Calculated properties

Y2Cu2O2SeS [P4mm] by DFT-r2SCAN => vibrational free energy (50 K) 41 meV/atom, vibrational free energy (100 K) 37 meV/atom, vibrational free energy (200 K) 20 meV/atom, vibrational free energy (298 K) -8 meV/atom, vibrational free energy (600 K) -132 meV/atom, vibrational free energy (1000 K) -355 meV/atom
tetragonal holmium thiophosphate (HoPS4) [I4_1/acd] by DFT-r2SCAN => vibrational free energy (50 K) 46 meV/atom, vibrational free energy (100 K) 43 meV/atom, vibrational free energy (200 K) 27 meV/atom, vibrational free energy (298 K) 2 meV/atom, vibrational free energy (600 K) -115 meV/atom, vibrational free energy (1000 K) -327 meV/atom